Calculated properties

r²SCAN run on CoPd2 (C2/m) finished: Co atomic magnetic moment μ(Co) = 2.26 μB
r²SCAN run on Sc2ZnIn3 (Fmmm) finished: ε″ (interband, 3 eV) = 18, ε″ (interband, 5 eV) = 7.2
r²SCAN run on Ca3NiAu (C2/m) finished: R(450 nm) = 52 %, R(550 nm) = 56 %, R(633 nm) = 62 %, R(650 nm) = 63 %
r²SCAN run on FeSb4 (C2221), 121Sb Mössbauer spectrum finished: site-averaged isomer shift δ_IS (rel. to InSb) = -0.98 mm/s
r²SCAN run on Ti3NbC2As2 (P3m1) (remark: metallic, and in good metals electrons carry most of the heat) finished: ratio of bulk to shear moduli (K/G) = 1.91, longitudinal sound velocity = 7.14 km/s, shear-wave speed c_s = 3.96 km/s, v_m = 4.41 km/s, Θ_D = 552 K, minimum phonon thermal conductivity = 1.5 W m⁻¹ K⁻¹
r²SCAN run on Zr3Ru2Ag (P4/mmm) finished: colour parameter L* = 77, CIELAB a* = 2, b* = 6, CIELAB chroma C* = 6
r²SCAN run on CeIrSb (Pnma) finished: average volume of cerium atoms by Bader partitioning = 20.1 Å3, average volume of iridium atoms by Bader partitioning = 24.8 Å3, average volume of antimony atoms by Bader partitioning = 22.3 Å3
r2SCAN shifted to the HSE06 gap run on CrTiVSe4 (Cm) finished: n (E ∥ b, λ = 589 nm) = 2.32, refractive index at 589 nm in a direction 8° from the a axis = 3.91, refractive index (589 nm, nearly ⊥ ab plane) = 4.27
r2SCAN+rVV10 run on InGaZrBr6 (P-31c) finished: n(In 5s) per atom summed over filled states = 1.9, occupied In 5s band center relative to the valence band maximum = -2.58 eV, n(In 5p) per atom summed over filled states = 0.8, n(Ga 4s) per atom summed over filled states = 1.9, occupied Ga 4s band center relative to the valence band maximum = -3.20 eV, n(Ga 4p) per atom summed over filled states = 1.0
r2SCAN+rVV10 run on CsGd2CuTe4 (C2/m) finished: distance to the convex hull = 0.0 meV atom⁻¹, cohesive energy = 4.30 eV per atom, D_calc = 6.19 g cm⁻³, E_form (SOC) = -1.354 eV per atom
r²SCAN run on LaIn3 (P6_3/mmc) finished: ε″ (interband, 3 eV) = 7.8, ε″ (interband, 5 eV) = 6.9
r2SCAN+rVV10 run on Zr4PTe4 (C2/m) finished: n(Zr 4d) per atom summed over filled states = 3.1, centroid of the occupied Zr 4d PDOS (E_F = 0) = -2.95 eV, n(P 3p) per atom summed over filled states = 3.6, centroid of the occupied P 3p PDOS (E_F = 0) = -4.48 eV, n(Te 5s) per atom summed over filled states = 1.7, centroid of the occupied Te 5s PDOS (E_F = 0) = -11.90 eV